DFT results

compound, symmetry, method, atomic volume [Å³/atom]
orthorhombic Fe4Ni5, "Immm, No. 71", DFT (PBEsol), 10.9
monoclinic TeOSe, "P21/m, No. 11", r2SCAN+D3(BJ), 20.6